Computed values

As1 Ga3 P1 Sb1(11-20) surface in No. 156, film thickness 4.1 Å; r²SCAN (remark: doubtful: it includes the strain energy of another functional's geometry); surface energy γ 0.49 J/m²
ordered Ta$_{0.5}$Nb$_{0.5}$N in No. 187, bismuth substitutional on tantalum, site fraction 1/9; r²SCAN; length of lattice vector a 2.983 angstrom; cell parameter along the c axis 5.658 angstrom; average distance from the dopant site to its 6 nearest neighbors 2.425 angstrom; per-atom volume change ΔV/V$_0$ 2.568 %
α-NiS in P63/mmc, (10-10) surface, 9.0 Å film; PBE; surface energy γ 0.44 J/m²
Al1 Si3 Ti4 in No. 139, gallium substitutional on silicon (next to 2 Al, 2 Si and 8 Ti), site fraction 1/12; PBEsol; energy of substitution 0.23 eV
CsCl-type BeNi(110) surface, film thickness 11.0 Å; LDA (remark: doubtful: it includes the strain energy of another functional's geometry); surface energy γ 2.75 J/m²
Bi1 Li2 Mg1 in No. 123; PBE; mean atomic volume 21.3 Å3/atom
Al1 Bi2 Fe1 O6 in No. 146, cadmium substitutional on bismuth (site 2 of 2), site fraction 1/6; PBE; energy of substitution 1.11 eV
6R-CaSi2 in R-3m, neutral Si vacancy (site 2 of 2), 24-atom cell; PBE; DOS within ~0.4 eV of E$_F$ 0.261 states/eV per atom